First-principles data

Crystal  Case  Functional  Remark  Result
InGaZnO4 (amorphous, low density, 4.75 g/cm³)  Zn atom (bonded to 4 O; 2.99 Å from the defect) at interstitial H (charge +1; as a hydroxyl; nearest metals In at 2.6 Å, In at 2.6 Å, Zn at 2.8 Å, In at 2.8 Å and Zn at 3.0 Å)  LAK on r²SCAN geometries  such values missed their lab check; a learned potential made the glass  ⁶⁷Zn quadrupolar coupling constant C_Q 24.7 MHz
amorphous Ga-Zn oxide (Ga:Zn = 1:5)  Zn atom (bonded to 4 O; 3.97 Å from the defect) at interstitial H (charge -1; as a hydroxyl; nearest metals Ga at 2.4 Å, Zn at 2.5 Å, Zn at 2.5 Å, Zn at 2.6 Å and Zn at 3.0 Å)  DFT (r2SCAN)  such values missed their lab check; a learned potential made the glass; it may ionize in a larger cell; metals trap two of the electrons, and in HSE06 such forms are almost never as stable as charge +1; includes a lasting rearrangement of the glass  ⁶⁷Zn quadrupolar coupling constant C_Q -13.7 MHz; EFG asymmetry parameter η 0.32
amorphous phase of In-Ga-Zn-O with 3:1:1 cation stoichiometry  Zn atom (neighbours O at 1.99, 1.99 and 2.00 Å; H at 1.78 Å; nearest metal In at 3.10 Å; 1.78 Å from the defect) at an O vacancy holding one H (charge +1; as H on metal; the missing O was bonded to 1 In and 3 Zn; nearest metals In at 2.0 Å, Zn at 2.1 Å, Zn at 2.2 Å, Zn at 2.7 Å and Zn at 3.2 Å)  HSE06 on r²SCAN geometries  such values missed their lab check; a learned potential made the glass  ⁶⁷Zn quadrupolar coupling constant C_Q 21.8 MHz; EFG asymmetry parameter η 0.61
amorphous In-Ga-Zn oxide (In:Ga:Zn = 1:1:2)  Zn atom (bonded to 3 O; 3.10 Å from the defect) at an O vacancy (charge 0; the missing O was bonded to 1 In and 2 Ga; nearest metals Ga at 1.5 Å, Ga at 1.6 Å, In at 2.3 Å, Zn at 3.1 Å and Ga at 3.4 Å)  LAK on r²SCAN geometries  such values missed their lab check; a learned potential made the glass  ⁶⁷Zn quadrupolar coupling constant C_Q 54.0 MHz
amorphous oxide of In and Zn in the atomic ratio 1:5  Zn atom (bonded to 5 O at 1.95 to 2.38 Å), defect-free, melt-quenched sample 1  r²SCAN with semicore states  such values missed their lab check; a learned potential made the glass  ⁶⁷Zn quadrupolar coupling constant C_Q 23.5 MHz
amorphous oxide of In and Zn in the atomic ratio 1:3  Zn atom (bonded to 5 O at 1.97 to 2.17 Å), defect-free, melt-quenched sample 1  HSE06 on r²SCAN geometries  such values missed their lab check; a learned potential made the glass  ⁶⁷Zn quadrupolar coupling constant C_Q 14.0 MHz
amorphous In-Ga-Zn oxide (In:Ga:Zn = 5:1:6)  Zn atom (bonded to 4 O; 3.05 Å from the defect) at an O vacancy (charge +2; the missing O was bonded to 2 In and 1 Zn; nearest metals Zn at 2.1 Å, In at 2.4 Å, In at 2.4 Å, Zn at 3.0 Å and In at 3.3 Å)  LAK on r²SCAN geometries  such values missed their lab check; a learned potential made the glass; includes a lasting rearrangement of the glass  ⁶⁷Zn quadrupolar coupling constant C_Q 7.9 MHz
amorphous In-Ga-Zn oxide (In:Ga:Zn = 1:1:4)  Zn atom (bonded to 3 O and 1 H; to 4 O without the defect; 1.75 Å from the defect) at an O vacancy holding one H (charge +1; as H on metal; the missing O was bonded to 1 Ga and 3 Zn; nearest metals Ga at 1.7 Å, Zn at 1.9 Å, Zn at 2.5 Å, Zn at 2.6 Å and Zn at 3.2 Å)  LAK on r²SCAN geometries  such values missed their lab check; a learned potential made the glass; includes a lasting rearrangement of the glass  ⁶⁷Zn quadrupolar coupling constant C_Q -30.8 MHz
amorphous phase of In-Ga-Zn-O with 3:1:2 cation stoichiometry  Zn atom (bonded to 4 O at 1.96 to 2.03 Å), defect-free, melt-quenched sample 5  LAK on r²SCAN geometries  such values missed their lab check; a learned potential made the glass  ⁶⁷Zn quadrupolar coupling constant C_Q -4.7 MHz
amorphous phase of In-Ga-Zn-O with 1:3:2 cation stoichiometry  Zn atom (bonded to 5 O at 1.93 to 2.47 Å), defect-free, melt-quenched sample 3  HSE06 on r²SCAN geometries  such values missed their lab check; a learned potential made the glass  ⁶⁷Zn quadrupolar coupling constant C_Q 22.0 MHz
amorphous phase of In-Ga-Zn-O with 1:2:1 cation stoichiometry  Zn atom (bonded to 4 O; to 5 O without the defect; 3.16 Å from the defect) at an O vacancy holding one H (charge +1; as H on metal; the missing O was bonded to 1 In and 2 Ga; nearest metals Ga at 1.9 Å, In at 2.0 Å, Ga at 2.9 Å, In at 3.1 Å and Zn at 3.3 Å)  DFT (r2SCAN)  such values missed their lab check; a learned potential made the glass; includes a lasting rearrangement of the glass  ⁶⁷Zn quadrupolar coupling constant C_Q 35.0 MHz; EFG asymmetry parameter η 0.83
amorphous oxide of In and Zn in the atomic ratio 1:1  Zn atom (bonded to 4 O; 3.04 Å from the defect) at an O vacancy (charge +2; the missing O was bonded to 4 In; nearest metals In at 2.1 Å, In at 2.3 Å, In at 2.6 Å, In at 2.7 Å and Zn at 3.0 Å)  HSE06 on r²SCAN geometries  such values missed their lab check; a learned potential made the glass; includes a lasting rearrangement of the glass  ⁶⁷Zn quadrupolar coupling constant C_Q 14.3 MHz
amorphous Ga-Zn oxide (Ga:Zn = 1:2)  Zn atom (bonded to 4 O; 3.95 Å from the defect) at an O vacancy holding two H (charge 0; as two H on metals; the missing O was bonded to 1 Ga and 3 Zn; nearest metals Zn at 1.6 Å, Ga at 1.9 Å, Zn at 1.9 Å, Zn at 3.0 Å and Zn at 3.2 Å)  LAK on r²SCAN geometries  such values missed their lab check; a learned potential made the glass  ⁶⁷Zn quadrupolar coupling constant C_Q 23.9 MHz
amorphous phase of In-Ga-Zn-O with 4:2:3 cation stoichiometry  Zn atom (bonded to 4 O; 3.27 Å from the defect) at interstitial H (charge -1; as H on metal; nearest metals Zn at 1.8 Å, In at 1.9 Å, Zn at 3.0 Å, Zn at 3.1 Å and In at 3.2 Å)  HSE06 on r²SCAN geometries  such values missed their lab check; a learned potential made the glass; usually not the lowest form at this charge  ⁶⁷Zn quadrupolar coupling constant C_Q -15.2 MHz
amorphous phase of In-Ga-Zn-O with 1:3:6 cation stoichiometry  Zn atom (bonded to 5 O; 2.60 Å from the defect) at interstitial H (charge +1; as a hydroxyl; nearest metals Zn at 2.4 Å, Ga at 2.4 Å, Ga at 2.5 Å, Ga at 2.5 Å and Zn at 2.6 Å)  LAK on r²SCAN geometries  such values missed their lab check; a learned potential made the glass; includes a lasting rearrangement of the glass  ⁶⁷Zn quadrupolar coupling constant C_Q 21.5 MHz
amorphous In-Ga-Zn oxide (In:Ga:Zn = 2:1:1)  Zn atom (bonded to 4 O; 3.98 Å from the defect) at interstitial H (charge -1; as H on metal; nearest metals Ga at 1.7 Å, Ga at 1.7 Å, Ga at 2.8 Å, Ga at 3.1 Å and Zn at 3.3 Å)  LAK on r²SCAN geometries  such values missed their lab check; a learned potential made the glass; usually not the lowest form at this charge  ⁶⁷Zn quadrupolar coupling constant C_Q 26.7 MHz
amorphous phase of In-Ga-Zn-O with 2:1:2 cation stoichiometry  Zn atom (bonded to 5 O; to 4 O without the defect; 3.09 Å from the defect) at an O vacancy (charge 0; the missing O was bonded to 2 In, 1 Ga and 1 Zn; nearest metals Zn at 1.5 Å, In at 1.9 Å, Ga at 2.5 Å, In at 2.6 Å and Zn at 3.1 Å)  LAK on r²SCAN geometries  such values missed their lab check; a learned potential made the glass  ⁶⁷Zn quadrupolar coupling constant C_Q 17.4 MHz